At the HSE level, Ta6V2Pd [Immm] shows a volume per atom of 16.6 Å3/atom.
According to GGA-PBEsol, Sn2BiScSe2S3 [#8] (+2.4% equibiaxial strain in (001)) has a CBM effective mass of 0.24 m_0.
At the r2SCAN+D3(BJ) level, Ge3SSe3Te2 [#156] shows an E_form of -0.08 eV atom⁻¹.
At the r²SCAN level, Ti6Al2O [P-3m1] (at 3 GPa) shows a lattice parameter a of 5.743 Å, a lattice parameter c of 4.643 Å, a crystal density of 4.471 g/cm^3, a mean nearest-neighbor separation of 2.247 Å, a shortest center-to-vertex distance in the Ti coordination polyhedron of 2.087 Å and a maximum distance from Ti to its first-shell neighbors of 2.087 Å.
At the GGA-PBEsol level, Ti4C2PSe [P-6m2] shows a bulk modulus B_0 of 189 GPa.
According to MACE-MPA-0 (machine-learned potential), In2SnS4 [#63] has a Hill-averaged shear modulus G_H of 23.92 GPa, a modulus of elasticity (Hill average) of 63.12 GPa, a ν_H of 0.319, a longitudinal acoustic velocity (polycrystalline average) of 4.259 km s⁻¹, a transverse sound velocity v_t of the polycrystalline aggregate of 2.194 km s⁻¹ and a Debye characteristic temperature from elastic data of 258.1 K.
According to MACE-MPA-0 (machine-learned potential), Cu2CoI4 [#42] has a bulk modulus B_0 of 17 GPa.
At the PBEsol+SOC level, TaCoCu4 [F-43m] shows an electronic density of states near the Fermi level (within about 0.2 eV) of 0.391 states/eV per atom.
According to PET-OMat-S (machine-learned potential), RuCu3Co5 [#119] has a lowest zone-centre optic mode frequency (negative when imaginary) of 65.11 cm^-1.
At the r2SCAN-L level, 1T-PdSe2 [P-3m1] (started as C2/m) (remark: doubtful: it includes the strain energy of another functional's geometry) shows a relative energy vs. the Pnnm polymorph of -33.46 meV per atom.
At the GGA-PBEsol level, Zr2NiSi2 [#71] (keeping the Zr2PdSi2 lattice) shows an electronic density of states near the Fermi level (within about 0.2 eV) of 0.800 states/eV per atom.
According to MGGAC, Cs2RbAuF6 [Fm-3m] (remark: doubtful: a missing or small moment may come from starting with too little spin, or none) has an electronic density of states near the Fermi level (within about 0.2 eV) of 1.038 states/eV per atom.
According to BLYP, Co3NP [#63] has an electronic density of states near the Fermi level (within about 0.2 eV) of 0.310 states/eV per atom.
According to SCAN, GaIn2AlN4 [P4/mmm] (on the lattice of ScIn2AlN4) has an electronic density of states near the Fermi level (within about 0.2 eV) of 0.109 states/eV per atom.
According to GGA-PBEsol, K2BaIrO4 [#119] (-2% equibiaxial strain in (001)) has a maximum local spin moment of 1.092 μ_B and a direction-averaged in-plane stress σ_ip (positive for tension) of -4.256 GPa.
According to r²SCAN, rutile TiO2 [#136] has a bulk modulus B_0 of 234 GPa. In the lab, it shows a bulk modulus of 203 GPa (rutile, powder, isothermal, K' assumed 4, cubic anvil press XRD).
According to GGA-PBEsol, ZrRh6Al [#123] (-2% equibiaxial strain in (001)) has a volume per atom of 14.0 Å3/atom.
At the SevenNet-l3i5 (machine-learned potential) level, W5Al2C3 [#166] shows a volume per atom of 12.8 Å3/atom.
At the r²SCAN level, Co6PtNi2 [P-3m1] shows an electronic density of states near the Fermi level (within about 0.2 eV) of 0.796 states/eV per atom, a spin polarization P close to the Fermi level of -66.88 % and a maximum local spin moment of 1.965 μ_B.
At the r2SCAN+rVV10 level, Mo2VReTe8 [#44] (+2% equibiaxial strain in (010)) (remark: doubtful: the gap is so narrow that the bands may be inverted) shows a CBM effective mass of 1.56 m_0.
At the SOGGA level, Hf3FeCu [#69] shows an electronic density of states near the Fermi level (within about 0.2 eV) of 0.899 states/eV per atom.
At the EAM (force field) level, Fe3Co4 [R3] shows an elastic stiffness coefficient c44 of 40.85 GPa, a ν_H of 0.365, a longitudinal acoustic velocity (polycrystalline average) of 4.994 km s⁻¹, a transverse sound velocity v_t of the polycrystalline aggregate of 2.303 km s⁻¹ and a Debye characteristic temperature from elastic data of 344.3 K.
According to BEEF-vdW, NiPdSn2S6 [#8] (remark: doubtful: it includes the strain energy of another functional's geometry) has an E_form of -0.34 eV atom⁻¹.
At the r²SCAN level, Mg2Hg3Zn2S7 [R3m] shows an E_form of -0.81 eV atom⁻¹.